First-principles data

When an O atom (neighbours Ga at 1.83 Å (which has 4 O), Zn at 1.94 Å (4 O), Zn at 2.01 Å (5 O); 1.5 Å from the defect) at an O vacancy (charge +2; the missing O was bonded to 4 Zn; nearest metals Zn at 1.8 Å, Zn at 2.1 Å, Zn at 2.4 Å, Zn at 2.5 Å and Ga at 3.0 Å) in amorphous Ga-Zn oxide (Ga:Zn = 1:1) (1 eV broadening, energy scale calibrated to ZnO's measured peak) is calculated with LAK with a full core hole on r2SCAN geometries (remark: such values missed their lab check; a learned potential made the glass), the O K-edge XANES onset energy at σ = 0.25 Mb is 531.75 eV, the O K-edge XAS centroid (528–548 eV) is 538.63 eV, the 1st peak energy in O K-XANES (of 4 peaks) is 534.9 eV, the O K-edge absorption peak energy (2nd of 4 peaks) is 537.0 eV, the O K-edge absorption peak energy (3rd of 4 peaks) is 542.8 eV and the photon energy of the 4th of 4 absorption maxima at the oxygen K edge is 545.7 eV.
When an O atom (neighbours Ga at 1.88 Å (which has 4 O), Ga at 1.95 Å (3 O), Zn at 2.01 Å (5 O), In at 2.32 Å (5 O); 2.52 Å from the defect) at an O vacancy (charge 0; the missing O was bonded to 2 In, 1 Ga and 1 Zn; nearest metals Zn at 1.5 Å, Ga at 1.7 Å, In at 2.2 Å, In at 2.7 Å and In at 3.2 Å) in a-InGaZnO (In:Ga:Zn = 3:2:1) (broadening width 1 eV, energies corrected to reproduce the experimental peak in ZnO) is calculated with LAK with a full core hole on r2SCAN geometries (remark: such values missed their lab check; a learned potential made the glass), the O K-edge XANES onset energy at σ = 0.25 Mb is 531.91 eV, the O K-edge XAS centroid (528–548 eV) is 538.59 eV, the 1st peak energy in O K-XANES (of 2 peaks) is 535.6 eV and the O K-edge absorption peak energy (2nd of 2 peaks) is 540.2 eV.
When an O atom (neighbours Zn at 2.07 Å (which has 4 O), In at 2.12 Å (6 O), In at 2.15 Å (6 O), In at 2.17 Å (5 O)) in amorphous InGaZnO4 (cooled at 270 K/ps) (defect-free, quenched sample 5, 1 eV broadening, energy scale calibrated to ZnO's measured peak) is calculated with LAK with a full core hole on r2SCAN geometries (remark: such values missed their lab check; a learned potential made the glass), the O K-edge XANES onset energy at σ = 0.25 Mb is 531.70 eV, the O K-edge XAS centroid (528–548 eV) is 538.29 eV, the 1st peak energy in O K-XANES (of 3 peaks) is 533.7 eV, the O K-edge absorption peak energy (2nd of 3 peaks) is 537.2 eV and the O K-edge absorption peak energy (3rd of 3 peaks) is 539.9 eV.
When an O atom (neighbours Ga at 1.87 Å (which has 4 O), Zn at 1.96 Å (4 O), Zn at 2.02 Å (3 O), Zn at 2.26 Å (4 O); 2.62 Å from the defect) at an O vacancy (charge 0; the missing O was bonded to 1 Ga and 2 Zn; nearest metals Ga at 1.5 Å, Zn at 1.5 Å, Zn at 1.8 Å, Ga at 3.1 Å and Zn at 3.2 Å) in gallium zinc oxide (amorphous, 1 Ga per 5 Zn) (broadening width 1 eV, energies corrected to reproduce the experimental peak in ZnO) is calculated with r2SCAN with a full core hole (remark: such values missed their lab check; a learned potential made the glass), the O K-edge XANES onset energy at σ = 0.25 Mb is 532.32 eV, the O K-edge XAS centroid (528–548 eV) is 538.69 eV, the 1st peak energy in O K-XANES (of 2 peaks) is 533.9 eV and the O K-edge absorption peak energy (2nd of 2 peaks) is 542.2 eV.
When an O atom (neighbours In at 2.09 Å (which has 5 O), In at 2.13 Å (5 O), In at 2.22 Å (6 O), In at 2.60 Å (6 O)) in a-InGaZnO (In:Ga:Zn = 10:1:1) (melt-quench model no. 6, without defects, 1 eV smearing, energy calibration from the experimental ZnO peak position) is calculated with r2SCAN with a full core hole (remark: such values missed their lab check; a learned potential made the glass), the O K-edge XANES onset energy at σ = 0.25 Mb is 531.15 eV, the O K-edge XAS centroid (528–548 eV) is 537.98 eV, the 1st peak energy in O K-XANES (of 3 peaks) is 532.3 eV, the O K-edge absorption peak energy (2nd of 3 peaks) is 535.0 eV and the O K-edge absorption peak energy (3rd of 3 peaks) is 538.3 eV.
When an O atom (neighbours In at 2.12 Å (which has 5 O), In at 2.14 Å (6 O), In at 2.16 Å (5 O)) in amorphous In-Zn oxide (In:Zn = 1:1) (defect-free, quenched sample 7, 1 eV broadening, energy scale calibrated to ZnO's measured peak) is calculated with LAK with a full core hole on r2SCAN geometries (remark: such values missed their lab check; a learned potential made the glass), the O K-edge XANES onset energy at σ = 0.25 Mb is 530.99 eV, the O K-edge XAS centroid (528–548 eV) is 538.02 eV, the 1st peak energy in O K-XANES (of 3 peaks) is 532.8 eV, the O K-edge absorption peak energy (2nd of 3 peaks) is 536.6 eV and the O K-edge absorption peak energy (3rd of 3 peaks) is 539.7 eV.
We ran r2SCAN with a full core hole on an O atom (neighbours Ga at 1.88 Å (which has 4 O), In at 2.13 Å (5 O), In at 2.17 Å (6 O); 2.78 Å from the defect) at an O vacancy (charge +2; the missing O was bonded to 2 In, 1 Ga and 1 Zn; nearest metals In at 2.0 Å, Zn at 2.0 Å, In at 2.4 Å, Ga at 2.6 Å and Ga at 3.6 Å) in a-InGaZnO (In:Ga:Zn = 2:3:1) (broadening width 1 eV, energies corrected to reproduce the experimental peak in ZnO) (remark: such values missed their lab check; a learned potential made the glass) and found that its O K-edge XANES onset energy at σ = 0.25 Mb is 531.36 eV, its O K-edge XAS centroid (528–548 eV) is 538.42 eV, its 1st peak energy in O K-XANES (of 4 peaks) is 532.9 eV, its O K-edge absorption peak energy (2nd of 4 peaks) is 535.0 eV, its O K-edge absorption peak energy (3rd of 4 peaks) is 538.0 eV and its photon energy of the 4th of 4 absorption maxima at the oxygen K edge is 545.2 eV.
We ran r2SCAN with half a core hole on an O atom (neighbours Zn at 1.94 Å (which has 4 O), Zn at 1.94 Å (4 O), In at 2.14 Å (6 O); 3.61 Å from the defect) at an O vacancy (charge 0; the missing O was bonded to 1 In and 3 Zn; nearest metals In at 1.8 Å, Zn at 1.9 Å, Zn at 2.1 Å, Zn at 2.7 Å and Zn at 3.7 Å) in a-InGaZnO (In:Ga:Zn = 5:1:6) (broadening width 1 eV, energies corrected to reproduce the experimental peak in ZnO) (remark: such values missed their lab check; a learned potential made the glass) and found that its O K-edge XANES onset energy at σ = 0.25 Mb is 531.23 eV, its O K-edge XAS centroid (528–548 eV) is 538.36 eV, its 1st peak energy in O K-XANES (of 4 peaks) is 534.3 eV, its O K-edge absorption peak energy (2nd of 4 peaks) is 537.2 eV, its O K-edge absorption peak energy (3rd of 4 peaks) is 542.4 eV and its photon energy of the 4th of 4 absorption maxima at the oxygen K edge is 545.1 eV.
We ran r2SCAN with half a core hole on an O atom (neighbours Ga at 2.05 Å (which has 5 O), In at 2.13 Å (4 O), Ga at 2.14 Å (6 O), In at 2.17 Å (6 O)) in indium gallium oxide (amorphous, 1 In per 2 Ga) (melt-quench model no. 1, without defects, 1 eV smearing, energy calibration from the experimental ZnO peak position) (remark: such values missed their lab check; a learned potential made the glass) and found that its O K-edge XANES onset energy at σ = 0.25 Mb is 531.57 eV, its O K-edge XAS centroid (528–548 eV) is 538.66 eV, its 1st peak energy in O K-XANES (of 3 peaks) is 533.8 eV, its O K-edge absorption peak energy (2nd of 3 peaks) is 535.4 eV and its O K-edge absorption peak energy (3rd of 3 peaks) is 538.8 eV.
We ran LAK with a full core hole on r2SCAN geometries on an O atom (neighbours Ga at 1.84 Å (which has 4 O), In at 2.10 Å (6 O), In at 2.17 Å (5 O)) in indium gallium oxide (amorphous, 1 In per 5 Ga) (melt-quench model no. 5, without defects, 1 eV smearing, energy calibration from the experimental ZnO peak position) (remark: such values missed their lab check; a learned potential made the glass) and found that its O K-edge XANES onset energy at σ = 0.25 Mb is 531.77 eV, its O K-edge XAS centroid (528–548 eV) is 538.47 eV, its 1st peak energy in O K-XANES (of 4 peaks) is 533.1 eV, its O K-edge absorption peak energy (2nd of 4 peaks) is 535.3 eV, its O K-edge absorption peak energy (3rd of 4 peaks) is 537.9 eV and its photon energy of the 4th of 4 absorption maxima at the oxygen K edge is 544.0 eV.
We ran r2SCAN with a full core hole on the mean spectrum of 8 random O atoms in amorphous Ga-Zn oxide (Ga:Zn = 5:1) (defect-free, quenched sample 6, 1 eV broadening, energy scale calibrated to ZnO's measured peak) (remark: such values missed their lab check; a learned potential made the glass) and found that its O K-edge XANES onset energy at σ = 0.25 Mb is 532.63 eV, its O K-edge XAS centroid (528–548 eV) is 538.83 eV and its oxygen K-shell absorption peak energy Ep (only peak) is 534.5 eV.
We ran LAK with a full core hole on r2SCAN geometries on an O atom (neighbours Ga at 1.83 Å (which has 5 O), Ga at 1.99 Å (6 O), In at 2.14 Å (5 O), In at 2.36 Å (5 O); 2.85 Å from the defect) at an O vacancy (charge 0; the missing O was bonded to 4 In; nearest metals In at 1.7 Å, In at 2.3 Å, In at 2.6 Å, In at 2.7 Å and Ga at 2.9 Å) in indium gallium oxide (amorphous, 3 In per 1 Ga) (broadening width 1 eV, energies corrected to reproduce the experimental peak in ZnO) (remark: such values missed their lab check; a learned potential made the glass; it may ionize in a larger cell) and found that its O K-edge XANES onset energy at σ = 0.25 Mb is 532.19 eV, its O K-edge XAS centroid (528–548 eV) is 538.73 eV, its 1st peak energy in O K-XANES (of 3 peaks) is 534.7 eV, its O K-edge absorption peak energy (2nd of 3 peaks) is 537.1 eV and its O K-edge absorption peak energy (3rd of 3 peaks) is 541.6 eV.
We ran r2SCAN with a full core hole on an O atom (neighbours Ga at 1.83 Å (which has 4 O), In at 2.12 Å (6 O), In at 2.18 Å (6 O)) in amorphous In-Ga oxide (In:Ga = 2:1) (defect-free, quenched sample 1, 1 eV broadening, energy scale calibrated to ZnO's measured peak) (remark: such values missed their lab check; a learned potential made the glass) and found that its O K-edge XANES onset energy at σ = 0.25 Mb is 531.87 eV, its O K-edge XAS centroid (528–548 eV) is 538.29 eV, its 1st peak energy in O K-XANES (of 2 peaks) is 533.2 eV and its O K-edge absorption peak energy (2nd of 2 peaks) is 536.6 eV.
When an O atom (neighbours Ga at 1.99 Å (which has 5 O), Zn at 1.99 Å (4 O), Ga at 2.02 Å (5 O), Zn at 2.13 Å (4 O)) in gallium zinc oxide (amorphous, 2 Ga per 1 Zn) (melt-quench model no. 4, without defects, 1 eV smearing, energy calibration from the experimental ZnO peak position) is calculated with r2SCAN with a full core hole (remark: such values missed their lab check; a learned potential made the glass), the O K-edge XANES onset energy at σ = 0.25 Mb is 532.47 eV, the O K-edge XAS centroid (528–548 eV) is 538.65 eV, the 1st peak energy in O K-XANES (of 2 peaks) is 534.3 eV and the O K-edge absorption peak energy (2nd of 2 peaks) is 543.7 eV.
When a random O atom in a-InGaZnO (In:Ga:Zn = 2:1:1) (defect-free) is calculated with LAK with a full core hole on r2SCAN geometries (remark: such values missed their lab check; a learned potential made the glass), the O K-edge onset (σ = 0.25 Mb, 1 eV broadening, calibrated to expt. ZnO peak, avg. of 64 sites) is 531.83 eV, the O K-edge XANES onset energy (minimum across 64 sites, 0.25 Mb cross-section criterion, 1 eV broadening, energy scale aligned with the measured ZnO peak) is 530.79 eV, the highest O K-edge XAS onset energy among 64 sites (at a cross section of 0.25 Mb, broadened by 1 eV, aligned to the experimental ZnO peak) is 533.04 eV, the spread (1 s.d.) of the X-ray absorption onset at the oxygen K edge among 64 sites is 0.44 eV, the mean O K-edge onset energy of the 7 sites coordinated by 2 In and 1 Ga (at a cross section of 0.25 Mb, 1 eV broadening, aligned to the experimental ZnO peak) is 531.84 eV and the O K-edge XAS onset energy averaged over the 8 sites coordinated by 2 In, 1 Ga and 1 Zn (at a cross section of 0.25 Mb, broadened by 1 eV, aligned to the experimental ZnO peak) is 531.98 eV.
When a hydroxyl's O at interstitial H (charge +1) in indium gallium oxide (amorphous, 1 In per 1 Ga) is calculated with r2SCAN with half a core hole (remark: such values missed their lab check; a learned potential made the glass; some sites include a lasting rearrangement of the glass), the O K-edge onset (σ = 0.25 Mb, 1 eV broadening, calibrated to expt. ZnO peak, avg. of 32 sites) is 533.46 eV, the O K-edge XANES onset energy (minimum across 32 sites, 0.25 Mb cross-section criterion, 1 eV broadening, energy scale aligned with the measured ZnO peak) is 532.59 eV, the highest O K-edge XAS onset energy among 32 sites (at a cross section of 0.25 Mb, broadened by 1 eV, aligned to the experimental ZnO peak) is 534.60 eV, the spread (1 s.d.) of the X-ray absorption onset at the oxygen K edge among 32 sites is 0.51 eV, the ⟨E_onset⟩ of the O K edge (mean of 5 sites coordinated to 2 In, σ_abs = 0.25 Mb, broadening 1 eV, aligned to exp. ZnO peak) is 533.07 eV and the mean O K-edge onset energy of the 9 sites coordinated by 2 In and 1 Ga (at a cross section of 0.25 Mb, 1 eV broadening, aligned to the experimental ZnO peak) is 533.73 eV.